Computed values

We ran r2SCAN+DMFT at 600 K with a fixed double counting, paramagnetic on AlMnSi (space group P4/nmm, No. 129) (double counting: fixed, bands: r2scan, kelvin: 600) and found that its DMFT gap in the paramagnetic phase is 0.0 eV, its max. long-lived local moment m$_z$ (DMFT, PM phase) is 1.60 μ_B and its largest single-axis instantaneous local moment from dynamical mean-field theory is 2.33 μ_B.
We ran r2SCAN+U+rVV10 on NiO$_6$Sb$_3$ (space group P$\bar{1}$, No. 2) and found that its mean atomic volume is 14 Å³ per atom.
When IrSF (space group P61) is calculated with r2SCAN+rVV10, the formation energy from the elements is -1.0 eV/atom.
We ran r2SCAN+rVV10 on Zn3Sb2As4 (space group P21/c) and found that its magnetic moment is 0.0 μB per atom.
When the (100) surface of TcRu3 (space group Pmma) is calculated with r2SCAN, the E$_{vac}$ − E$_F$ is 4.8 eV.
We ran r2SCAN0 on Ca$_2$F$_{12}$Li$_2$NdY (space group Pc, No. 7) and found that its density is 4.43 g/cm^3 and its energy above the convex hull of competing phases is 34 meV per atom.
We ran r2SCAN+rVV10 on Mo(NH$_3$)$_4$O(OH)·2H$_2$O (space group Cm, No. 8) and found that its mean atomic volume is 8 Å³ per atom.
We ran r2SCAN on O$_6$RhRu$_2$ (space group C2/m, No. 12) and found that its maximum local magnetic moment is 0.49 μ_B, its μ_0M_s is 0.00 T, its magnitude of the spin polarisation P at the Fermi energy is 0.00 % and its energy change from FM to the most stable non-FM ordering is -8 meV per magnetic atom.
When the MnMo$_3$ (1 0 2) surface (space group P4/mmm, No. 123) is calculated with r2SCAN, the surface energy per unit area is 2.8 J/m^2.
We ran G0W0@HSE06 on Na2Cd3S6 (space group C2) and found that its smallest direct quasiparticle gap from G0W0 on top of HSE06 is 2.41 eV and its G0W0 offset of the lowest direct gap above the band gap (HSE06 starting point) is 0.00 eV.
When Ni2BO4 (space group Pnma) (double counting: following, bands: pbesol, kelvin: 600) is calculated with PBEsol+DMFT at 600 K, paramagnetic, the calculated energy gap of the paramagnetic state from dynamical mean-field theory is 0.7 eV, the max. long-lived local moment m$_z$ (DMFT, PM phase) is 1.85 μ_B and the largest single-axis instantaneous local moment from dynamical mean-field theory is 1.90 μ_B.
When N$_2$TeTh$_2$ (space group I4/mmm, No. 139) is calculated with r2SCAN+rVV10, the magnetic moment is 0.0 μB per atom.
When In$_2$MgP$_4$Sn (space group I$\bar{4}$2m, No. 121) is calculated with r2SCAN+rVV10, the mean atomic volume is 25 Å³ per atom.
We ran r2SCAN on GeMgO$_3$ (space group C2/m, No. 12) and found that its clamped-ion permittivity ε$_∞$ computed with the r2SCAN functional is 3.19.
When CdRh$_4$Zn$_4$ (space group I4mm, No. 107) is calculated with r2SCAN, the incompressibility is 154 GPa.
We ran r2SCAN on BiCo$_5$Ti (space group P3, No. 143) (remark: the magnetic order is undecided) and found that its maximum local magnetic moment is 1.96 μ_B, its μ_0M_s is 0.88 T, its magnitude of the spin polarisation P at the Fermi energy is 51 % and its energy change from FM to the most stable non-FM ordering is 0.0 meV per magnetic atom.
We ran r2SCAN on KGd4H3Br8 (space group P-6m2) and found that its mean atomic volume is 29 Å³ per atom.
We ran r2SCAN on C$_2$Cu$_5$S (space group I4/mmm, No. 139) and found that its density is 6.06 g/cm^3, its energy above the convex hull of competing phases is 445 meV per atom, its energy of cohesion is 4.35 eV/atom and its total DOS at the Fermi energy is 0.36 per eV per atom.
When Fe$_4$HfTi (space group F$\bar{4}$3m, No. 216) is calculated with r2SCAN, the maximum local magnetic moment is 2.49 μ_B, the μ_0M_s is 0.99 T and the magnitude of the spin polarisation P at the Fermi energy is 4 %.
We ran r2SCAN+rVV10 on beta-O$_5$V$_2$ and found that its shear modulus is 48 GPa and its modulus of elasticity is 115 GPa.
When Ag$_3$CuSTe (space group I4$_1$md, No. 109) is calculated with HSE06+D3, the calculated bandgap is 0.7 eV.
When the (10-13) surface of Fe3Ni (space group P63/mmc) is calculated with r2SCAN, the surface energy per unit area is 2.4 J/m^2.
We ran HSE06 on defect chalcopyrite Ga$_2$HgSe$_4$ (space group I$\bar{4}$, No. 82) and found that its calculated E$_g$^dir is 1.90 eV and its calculated band gap with SOC is 1.75 eV. In the lab, it shows a smallest direct gap of 1.95 eV (thiogallate, 300 K, optical) and a band gap of 1.95 eV (single crystal, photoelectric measurements).
We ran r2SCANh on O$_3$PbZr (space group Pbam, No. 55) (remark: the crystal is unstable) and found that its decomposition energy for PbO(s) release is -0.20 eV per formula unit of PbO.